| Crystal | Space group | System | Method | Remark | Result |
|---|---|---|---|---|---|
| reaction Mo(PhMe)2(g) + 28 N2O(g) → Mo(s) + 14 CO2(g) + 8 H2(g) + 28 N2(g) | - | - | rev-vdW-DF2 | this method missed its lab check, putting depositions too far uphill | electronic energy change of the reaction, ΔE -63.01 eV; reaction Gibbs energy at 200 °C with all gaseous species at partial pressures of 1 bar -79.80 eV; reaction Gibbs energy at 300 °C with all gaseous species at partial pressures of 1 bar -82.76 eV; reaction Gibbs energy at 400 °C with all gaseous species at partial pressures of 1 bar -85.78 eV |
| a-In2O3 | - | O atom (bonded to 3 In; 3.22 Å from the defect) at interstitial H (charge +1; as a hydroxyl; nearest metals In at 2.5 Å, In at 2.6 Å, In at 2.9 Å, In at 3.1 Å and In at 3.3 Å) | DFT (r2SCAN) | such values missed their lab check; a learned potential made the glass; the structure isn't a minimum in HSE06 | nuclear quadrupole coupling constant C_Q of ¹⁷O 5.20 MHz; η_Q 0.74 |
| polar orthorhombic (Pca21) ZrO2 with Ce on 12.5% of the cation sites | - | stress-free, one quasi-random Zr28Ce4O64 cell | DFT (PBEsol) | - | ε_r^S (static, mean) 29.5; clamped static relative permittivity along a (long axis) 24.8; static dielectric tensor component ε_22 at constant strain 31.0; static k value along the polar c axis at fixed strain 32.7 |
| reaction Ru(EtCp)2* → Ru(cyclo[C(CHCH3)CHCHCHCH])(EtCp)* + H* on Ru(10-11) | - | - | r²SCAN+rVV10//rev-vdW-DF2 | this method puts whole depositions too far uphill | reaction energy E_rxn, non-interacting separate adsorbates -3.21 eV |
| single Si adatom on monolayer MoS2 | - | - | r²SCAN+rVV10 | functionals disagree on its spin | d(ad–S), shortest, most stable site 2.16 Å; h_ad at the global-minimum site (zero at the clean surface's outermost atom) 2.17 Å; net atomic charge from Bader analysis at the most stable site 0.57 e; adatom spin moment magnitude (Hirshfeld) at the preferred adsorption site 1.15 Bohr magnetons |
| aqueous [Cr(C3H4N2)(H2O)5]³⁺ | - | octahedral, quartet, ligand bound by 1 ring N, protonated at ring N; ligand, in any protonation state: pyrazole | ωB97M-V/SMD//B3LYP-D4 with 12 explicit outer waters | - | net IAO charge on the outer-sphere waters 0.91 e |
| methylated amorphous SiO2 (a model of SiOCH), with 2.8 Si-CH3 and 1.4 OH per nm² | - | butyl(dimethylamino)dimethylsilane adsorbed, 1.45 nm² cell, gas at 10 Pa | transition-state theory on optB88-vdW//r²SCAN+rVV10 | not checked against measurements; one patch of a glass that a learned potential made; the slab may have a lower form | common logarithm of the fraction of sites occupied by the intact molecule at equilibrium at 250 °C, disregarding reactions -3.1 |
| AlN(10-10)-supported Zn_6 cluster (bare support) | - | lowest-energy structure found, unreacted with the surface | rev-vdW-DF2 | the same calculation in r2SCAN+rVV10 missed its lab check; a larger cell may hold a lower, longer shape | energy gain per atom on clustering of isolated adatoms (positive if clustering is favorable) 0.12 eV; E_(N−1) + E_1 − E_N (adsorbed clusters and isolated adatom) 0.09 eV; formation energy per atom with respect to bulk metal 0.23 eV; energy released per atom on forming the adsorbed cluster from free gas-phase atoms (positive if exothermic) 0.87 eV; energy required to break up into separate 3- and 3-atom clusters on the surface 0.56 eV |
| sandwich of non-crystalline Al2O3 between TiN(001) slabs (oxygen content raised by 5.2 atoms per nm²) | - | Al atom (bonded to 4 O at 1.75 to 1.92 Å; 2.8 Å from the defect's centre; 3.3 Å into the amorphous Al2O3 from the electrode's outer plane) at an O vacancy (1.9 Å into the amorphous Al2O3 from the electrode's outer plane) in a stack | r²SCAN ΔSCF | atoms' shifts narrowly missed their lab check; one small model of the interface; the stack has a lower, rebuilt form; the oxide's binding energies are probably too high | Al 2p XPS peak position in binding energy (E_F = 0, calibrated to one measured peak) 74.87 eV |
| gaseous GeHCl | - | name: chlorogermylene | ωB97X-D3(BJ) | - | harmonic frequency 1 of 3 (lowest to highest) 414 1/cm; harmonic frequency 2 of 3 (lowest to highest) 752 1/cm; harmonic frequency 3 of 3 (lowest to highest) 1951 1/cm |
| amorphous Si3N4 with 4.3 NH2 and 4.3 NH per nm² | - | bis(cyclopentadienyl)ruthenium adsorbed on a full inhibitor layer of acetylacetone (enol) (bound by Hacac + NH2* → C5H7O2* + NH3; 3.4 per nm²), less one molecule per cell,, 1.16 nm² cell, gas at 10 Pa | transition-state theory on HSE06-D3(BJ)//r²SCAN+rVV10 | not checked against measurements; one patch of a glass that a learned potential made; the slab has a lower form; with estimated vibrations | common logarithm of the fraction of sites occupied by the intact molecule at equilibrium at 250 °C, disregarding reactions -6.1 |
| monoclinic HfO2 | P21/c | Ca on Hf's site next to interstitial H, charge -1, C1 symmetry, local vibrational mode: the 2nd highest of 3, a bend or wag of H across its bond to O | DFT (r2SCAN) | - | proportion of the vibrational mode's kinetic energy localised on the hydrogen of the defect 0.97 |
| SiH2(NEt2)2 adsorbed on TiN(111), with a full layer of NH in the places of the next N | - | 0.68 intact molecules per nm² | r²SCAN+rVV10 | an idealized termination | E_def,surf 0.02 eV; adsorbate strain energy (distortion/interaction analysis) 0.07 eV; E_int between the deformed adsorbate and surface -0.86 eV; nonlocal correlation contribution to the adsorption energy (dispersion) -0.65 eV |
| gaseous MgCp(NHMe)⁻ | - | doublet, anion of: (cyclopentadienyl)(methylamido)magnesium | ωB97X-D3(BJ) | the ion is at best metastable | q_Hirshfeld(Mg) 0.07 e; charge on the Cp moiety from Hirshfeld population analysis -0.56 e; Hirshfeld charge on the methylamido ligand -0.50 e; Hirshfeld spin population ρ_spin(Mg) 0.75; Hirshfeld α − β electron population of the cyclopentadienyl ligand 0.16; Hirshfeld spin population on the methylamido ligand 0.08 |
| bare Cu(100) | - | reaction Hf(NEtMe)4 → Hf(NEtMe)3* + NEtMe* (Hf(NEtMe)4 = tetrakis(ethylmethylamido)hafnium), 1.01 nm² cell | rev-vdW-DF2//r²SCAN+rVV10 | not checked against measurements | reaction energy before product desorption, relative to the separated reactants, with the surface annealed -1.79 eV |
| H-passivated Si(100)-2×1 surface (one H per dimer atom) relative to amorphous SiO2 with 4.1 OH groups per nm² | - | initial uptake of PH3 with no inhibitor, precursor gas at 10 Pa | transition-state theory on ωB97M-V//r²SCAN+rVV10 (no better than guessing on published processes) | r2SCAN+rVV10 missed its lab check on sticking probabilities; first steps on ideal surfaces, not a film's selectivity; one patch of a glass that a learned potential made; the limits are for a further step that takes 1 s or no time; the slab has a lower form; this approach missed its lab check on selectivity | log10(uptake rate on H-terminated Si / uptake rate on SiO2) at 400 °C (lower bound) 4.0; log10(uptake rate on H-terminated Si / uptake rate on SiO2) at 500 °C (lower bound) 3.2; log10(uptake rate on H-terminated Si / uptake rate on SiO2) at 600 °C (lower bound) 1.6; upper limit of log10 selectivity (ratio of uptake rates) for H-terminated Si over SiO2 at 400 °C 6.9; upper limit of log10 selectivity (ratio of uptake rates) for H-terminated Si over SiO2 at 500 °C 7.3; upper limit of log10 selectivity (ratio of uptake rates) for H-terminated Si over SiO2 at 600 °C 7.1 |